rock-salt magnesium monoxide, Cu-for-Mg substitution (Cu_Mg), most stable geometry for each charge state by HSE06 hybrid DFT (remark: not checked against measurements) => relaxation volume in charge state +1 with the Fermi level at the valence band maximum -1.3 Å3, relaxation volume in charge state +1 with the Fermi level at the conduction band minimum 9.0 Å3
rock-salt zirconium(III) nitride (Fm-3m, no. 225), Al-for-Zr substitution (Al_Zr) by DFT (PBEsol) (remark: not checked against measurements) => trace of the relaxation volume tensor -5.3 Å3, strain derivative of the formation energy under tensile biaxial strain in the (001) plane 144 meV/%, formation energy change per unit tensile strain under [100] uniaxial stress 60 meV/%
beta-carborundum, N–vacancy defect pair (N_Si–Vac_Si), in the energetically most favorable arrangement on its migration route by HSE06 hybrid DFT (remark: a rival form or path lies close; not checked against measurements) => relaxation volume in charge state -1 with the Fermi level at the valence band maximum -10.3 Å3, relaxation volume in charge state -1 with the Fermi level at the conduction band minimum -9.8 Å3
α-elemental tantalum, Ni–vacancy defect pair (Ni_Ta–Vac_Ta), in the energetically most favorable arrangement on its migration route by r2SCAN meta-GGA (remark: the same calculation in PBEsol missed its lab check) => trace of the relaxation volume tensor -16.0 Å3
dihafnium silicide (I4/mcm, no. 140), Si vacancy defect (Vac_Si) by r2SCAN meta-GGA => point-defect relaxation volume from a 192-site supercell calculation -3.6 Å3, distance from the vacancy to the nearest Si atom 2.62 Å
CuAl2 (I4/mcm), Cu on Al's site by r2SCAN meta-GGA => point-defect relaxation volume from a 192-site supercell calculation -4.3 Å3, nearest defect atom–Cu distance 2.58 Å, Bader charge of the Cu defect atom -0.36 e
palladium (Fm-3m, no. 225), S interstitial defect (S_i), lowest-energy site, S coordinated by 6 Pd by r2SCAN meta-GGA (remark: run without spin, though r2SCAN would give the crystal moments; rough, from a coarse k-mesh) => trace of the relaxation volume tensor 20.0 Å3
diamond cubic Si (Fd-3m), B on Si's site next to Sn on Si's site, in its lowest form at each charge by DD-r2SCAN => relaxation volume in charge state -1 with the Fermi level at the valence band maximum -5.8 Å3, relaxation volume in charge state -1 with the Fermi level at the conduction band minimum -3.1 Å3, linear strain dependence of the formation energy under in-plane biaxial tension on (001), defect charge -1, Fermi level pinned at the valence band edge 45 meV/%, dE_f/dε for uniaxial stress ∥ [110] (ε > 0 in tension, q = -1, EF = E_VBM, min. over orientations) 16 meV/%, max. dE_f/dε over orientations (uniaxial stress ∥ [110], tensile ε > 0, q = -1, EF = E_VBM) 26 meV/%
zinc-blende Si0.5Ge0.5 (F-43m, no. 216), H interstitial defect (H_i), chemically ordered alloy, most stable configuration on the diffusion path by HSE06 hybrid DFT (remark: not checked against measurements) => relaxation volume in charge state -1 with the Fermi level at the valence band maximum 1.4 Å3, relaxation volume in charge state -1 with the Fermi level at the conduction band minimum 4.2 Å3
beta-trisilicon tetranitride (P6_3/m, no. 176), P–P defect pair (P_Si–P_Si), most stable geometry for each charge state by DD-r2SCAN (remark: the pair may not be bound; not checked against measurements) => relaxation volume in charge state +2 with the Fermi level at the valence band maximum -5.8 Å3, relaxation volume in charge state +2 with the Fermi level at the conduction band minimum -1.3 Å3, linear strain dependence of the formation energy under in-plane biaxial tension on (001), defect charge +2, Fermi level pinned at the valence band edge 116 meV/%, dE_f/dε for uniaxial stress ∥ [100] (ε > 0 in tension, q = +2, EF = E_VBM, min. over orientations) 23 meV/%, max. dE_f/dε over orientations (uniaxial stress ∥ [100], tensile ε > 0, q = +2, EF = E_VBM) 43 meV/%
beta-gallium sesquioxide (C2/m, no. 12), As-for-O substitution (As_O), most stable geometry for each charge state by DD-r2SCAN (remark: not checked against measurements) => relaxation volume in charge state +1 with the Fermi level at the valence band maximum 17.5 Å3, relaxation volume in charge state +1 with the Fermi level at the conduction band minimum 24.6 Å3, linear strain dependence of the formation energy under in-plane biaxial tension on (001), defect charge +1, Fermi level pinned at the valence band edge -438 meV/%, first derivative of the defect formation energy with respect to tensile strain, [100] uniaxial stress, q = +1, Fermi level pinned at the top of the valence band -133 meV/%
zinc-blende aluminium arsenide, As vacancy defect (Vac_As), most stable geometry for each charge state by r2SCAN meta-GGA (remark: not checked against measurements) => relaxation volume in charge state -1 with the Fermi level at the valence band maximum -24.0 Å3, relaxation volume in charge state -1 with the Fermi level at the conduction band minimum -20.9 Å3, lower bound over defect orientations of the formation energy change per unit tensile biaxial strain in the (001) plane, charge -1, Fermi level at VBM 29 meV/%, biaxial strain coefficient of the defect formation energy ((001) plane, tensile positive), highest value over all orientations, charge state -1, Fermi energy at the valence-band edge 300 meV/%, dE_f/dε for uniaxial stress ∥ [110] (ε > 0 in tension, q = -1, EF = E_VBM, min. over orientations) 14 meV/%, max. dE_f/dε over orientations (uniaxial stress ∥ [110], tensile ε > 0, q = -1, EF = E_VBM) 148 meV/%
Al (Fm-3m), Zr on Al's site by r2SCAN meta-GGA (remark: the same calculation in PBEsol missed its lab check) => trace of the relaxation volume tensor 9.2 Å3, strain derivative of the formation energy under tensile biaxial strain in the (111) plane -63 meV/%, formation energy change per unit tensile strain under [100] uniaxial stress -18 meV/%
cubic yttrium sesquioxide (Ia-3, no. 206), O vacancy defect (Vac_O), most stable geometry for each charge state by DD-r2SCAN (remark: not checked against measurements) => relaxation volume in charge state +2 with the Fermi level at the valence band maximum 3.1 Å3, relaxation volume in charge state +2 with the Fermi level at the conduction band minimum 12.5 Å3, lower bound over defect orientations of the formation energy change per unit tensile biaxial strain in the (001) plane, charge +2, Fermi level at VBM -36 meV/%, biaxial strain coefficient of the defect formation energy ((001) plane, tensile positive), highest value over all orientations, charge state +2, Fermi energy at the valence-band edge -24 meV/%, dE_f/dε for uniaxial stress ∥ [110] (ε > 0 in tension, q = +2, EF = E_VBM, min. over orientations) -36 meV/%, max. dE_f/dε over orientations (uniaxial stress ∥ [110], tensile ε > 0, q = +2, EF = E_VBM) 11 meV/%
hafnium(IV) oxide (Pca2_1, no. 29), C–vacancy defect pair (C_O–Vac_O), most stable geometry for each charge state by HSE06 hybrid DFT (remark: not checked against measurements) => relaxation volume of the defect with charge 0 4.3 Å3, formation energy sensitivity to equibiaxial tensile strain in the (001) plane for the defect with charge 0, ∂E_form/∂ε -2 meV/%, ∂E_form/∂ε for [100] uniaxial loading with free lateral relaxation, tensile strain positive, charge 0 85 meV/%
elemental ruthenium (P6_3/mmc, no. 194), off-center O on the Ru site by r2SCAN meta-GGA (remark: another form has nearly the same energy) => point-defect relaxation volume from a 216-site supercell calculation -0.9 Å3, nearest defect atom–Ru distance 2.09 Å, off-center displacement of the O defect atom 0.95 Å, Bader charge of the O defect atom -0.93 e